formula & space group & functional & result \\
\hline
W$_3$V$_4$Nb$_2$ & P$\bar{3}$m1 & r²SCAN & CIE L* 80; CIE a* 1; b* value 1; C* value in CIELAB color space 2 \\
Al$_4$AuPd & P4/mmm & r²SCAN & C$_{abs}$/V of a small sphere in water (400–700 nm) 32 μm²/μm³; C$_{abs}$/V of a small sphere in water (700–1350 nm) 1.2 μm²/μm³ \\
C4H3BrN2O & P21/c & r²SCAN+rVV10 & avg. Bader vol. (C) 8.0 Å^3; avg. Bader vol. (H) 4.5 Å^3; avg. Bader vol. (O) 18.3 Å^3; avg. Bader vol. (N) 13.4 Å^3; avg. Bader vol. (Br) 32.8 Å^3 \\
PtKCsS$_2$ & Imm2 & r²SCAN+rVV10 & electron density-of-states effective mass 3.5 m_0; effective density of states in the conduction band at room temperature 1.6e+20 per cm³; gap to the next-higher conduction band 1.64 eV; effective mass of a hole (m*$_h$) 1.3 m_0; density-of-states mass m$_d$* for holes 1.4 m_0; effective density of states in the valence band at room temperature 4.2e+19 per cm³ \\